Computed values

* Ca₂AcBiO₆ in R3: r2SCAN hole effective mass mh* in the (001) plane 3.5 m_0, hole effective mass along [001] 5.0 m_0
* perovskite SrIrO₃: HSE06 hole effective mass mp* 2.2 m_0, smallest eigenvalue of the hole effective mass tensor 1.9 m_0, effective mass of holes mh along the highest-mass direction 2.4 m_0, DOS effective mass m*_DOS (holes) 2.2 m_0, valence band effective density of states Nv at 300 K 8.3e+19 per cm³
* Ba₂ZnSb₂ in Cmc2₁: r2SCAN+rVV10 effective hole mass parallel to a 0.16 m_0, hole eff. mass (b direction) 0.60 m_0, hole effective mass along [001] 0.85 m_0
* ordered Hf₀.₅Ti₀.₅RhSb in Pm: r2SCAN hole effective mass at 11° from the a axis 0.71 m_0, mh* perpendicular to that direction 0.72 m_0
* δ′-SrSiO3 in P21/c: r2SCAN hole eff. mass (b direction) 3.7 m_0, m* of holes at 7° from the c-axis 24 m_0
* AlNbO4 in C2/m: r2SCAN hole eff. mass (b direction) 5.6 m_0, effective hole mass parallel to a 7.0 m_0
* NbI₅ (niobium pentaiodide) in P-1: r2SCAN+rVV10 effective mass of holes in a direction inclined at 23° to [110] 0.63 m_0, hole effective mass at 14° from the a axis 2.0 m_0, m* of holes at 17° from the normal to (001) 3.3 m_0
* Na₃Y₂ScO₆ in C2/m: r2SCAN hole eff. mass (b direction) 2.8 m_0, effective hole mass parallel to a 2.8 m_0, hole effective mass perpendicular to the ab plane 3.7 m_0
* K₂Li₂NpTe₄ in C2/m: r2SCAN+rVV10 hole eff. mass (b direction) 0.57 m_0, hole effective mass at 4° from the a axis 1.8 m_0, m* of holes at 4° from the normal to (001) 6.8 m_0
* CaMnP₂O₇ (calcium manganese pyrophosphate) in P2₁/c: r2SCAN+U effective mass of holes in a direction inclined at 12° to [101] 27 m_0
* CuGa₂Se₃Br in Cm: r2SCAN+rVV10 hole eff. mass (b direction) 0.31 m_0, m* of holes at 2° from the c-axis 1.6 m_0, mh at 2° to the (100) plane normal 34 m_0
* TbPS₄ (terbium thiophosphate) in I4₁/acd: r2SCAN hole effective mass mh* in the (001) plane 2.2 m_0, hole effective mass along [001] 1.1 m_0
* Li₂AgOsCl₈ in P-1: r2SCAN+rVV10 m* of holes at 3° from the c-axis 0.88 m_0, effective hole mass at 4 degrees from the direction perpendicular to the a–c plane 6.9 m_0, hole effective mass at 3° from the a axis 27 m_0
* Fe₇Si₂O₁₂ in C2/c: r2SCAN+U mh at 23° to the (100) plane normal 2.2 m_0, effective mass of holes in a direction inclined at 3° to [10−1] 5.1 m_0, hole eff. mass (b direction) 8.6 m_0
* Li₂USnCl₈ in P-1: r2SCAN+U m* of holes at 2° from the c-axis 0.76 m_0, effective hole mass at 4 degrees from the direction perpendicular to the a–c plane 10 m_0, hole effective mass at 4° from the a axis 36 m_0
* Cs₆SnCl₈ in R-3: r2SCAN+rVV10 hole effective mass mh* in the (001) plane 19 m_0
* Ca2Ge in Pnma: r2SCAN effective hole mass parallel to a 0.19 m_0, hole effective mass along [001] 1.9 m_0, hole eff. mass (b direction) 2.0 m_0
* C₁₀H₁₂N₂ in P2₁/c: r2SCAN+rVV10 m* of holes at 9° from the c-axis 1.4 m_0, hole eff. mass (b direction) 2.6 m_0, mh at 9° to the (100) plane normal 5.7 m_0
* Li₄VTe₃O₁₂ in P2: r2SCAN effective mass of holes in a direction inclined at 5° to [10−1] 10 m_0, hole eff. mass (b direction) 37 m_0
* CdVCl₄ in C2/m: r2SCAN+U+rVV10 hole eff. mass (b direction) 14 m_0, m* of holes at 5° from the c-axis 18 m_0, mh at 5° to the (100) plane normal 47 m_0
* RbPdUS₃ in Cmcm: r2SCAN+rVV10 effective hole mass parallel to a 1.1 m_0, hole effective mass along [001] 3.2 m_0, hole eff. mass (b direction) 12 m_0
* CaBO₂(OH) in P2₁: r2SCAN hole eff. mass (b direction) 1.0 m_0, effective mass of holes in a direction inclined at 7° to [10−1] 5.8 m_0, effective mass of holes in a direction inclined at 27° to [101] 9.1 m_0
* NH₄(HCl)₄Cl in I4₁/a: r2SCAN+rVV10 hole effective mass mh* in the (001) plane 4.9 m_0, hole effective mass along [001] 31 m_0
* LiBiP₂O₇ in P2₁: r2SCAN hole effective mass at 4° from the a axis 3.9 m_0, hole eff. mass (b direction) 4.1 m_0, m* of holes at 4° from the normal to (001) 40 m_0